{"compound": "gaseous ZnCl(NEtMe)", "system": "name: chloro(ethylmethylamido)zinc", "method": "ωB97M-V//ωB97X-D3(BJ)", "zinc 4s content of the orbital containing the added electron in the relaxed negative ion [%]": 53, "chlorine 3p content of the orbital containing the added electron in the relaxed negative ion [%]": 9, "nitrogen 2p content of the orbital containing the added electron in the relaxed negative ion [%]": 7, "nitrogen 2s content of the orbital containing the added electron in the relaxed negative ion [%]": 4, "fraction of the relaxed anion's excess-electron orbital outside the occupied free-atom shells [%]": 23, "rms radius of the added electron's orbital at the anion equilibrium geometry [Å]": 2.1}